Task: estimate the DFT-HSE06 result for BaRu2SbP in I4mm.
Answer: DOS near E_F (about ±0.2 eV) 0.296 states/eV per atom, arithmetic mean of the Voigt and Reuss shear moduli 43.56 GPa, Hill Young's modulus E_H 110.2 GPa, single-crystal elastic constant C11 171.7 GPa, single-crystal elastic constant C12 72.65 GPa and single-crystal elastic constant C13 53.68 GPa

Q: What does MS2 give for SrNbF6 in Fm-3m (remark: doubtful: the average over energy may be far from the value at the Fermi level itself, and can even change the other way)?
A: The DOS near E_F (about ±0.2 eV) is 1.819 states/eV per atom.

Q: What does DFT-PBEsol give for ordered PuSe0.25S0.75 in Pm-3m ((001) plane strained biaxially by +1.6%)?
A: The DOS near E_F (about ±0.2 eV) is 3.280 states/eV per atom, the spin polarization P close to the Fermi level is 90.19 %, the largest on-site spin moment is 4.936 Bohr magnetons and the average in-plane stress (tensile positive) is 3.366 GPa.

Q: What does rev-vdW-DF2 give for TiMo2Se6 in P3m1 (+5.4% shear, axes [1-100] and [11-20]) (remark: doubtful: the average over energy may be far from the value at the Fermi level itself, and can even change the other way)?
A: The DOS near E_F (about ±0.2 eV) is 0.194 states/eV per atom.

Q: What does DFT-HSE06 give for Pb2Si2CGe3 in Cmm2?
A: The DOS near E_F (about ±0.2 eV) is 0.277 states/eV per atom.

Task: estimate the r²SCAN-L result for CaYCu2Ga in Imm2.
Answer: DOS near E_F (about ±0.2 eV) 0.476 states/eV per atom

Q: What does TASK give for PbTiSe3 in Pm-3m?
A: The DOS near E_F (about ±0.2 eV) is 0.283 states/eV per atom.

Task: estimate the rev-vdW-DF2 result for ScGeSe3 in Cmc2_1.
Answer: DOS near E_F (about ±0.2 eV) 0.291 states/eV per atom